* Ti5Ga11 (P4mm), Mo substituting for Ti (site 1 of 5), 10% Mo: r2SCAN+D3(BJ) density of states within about 0.4 eV of the Fermi energy 0.400 states/eV per atom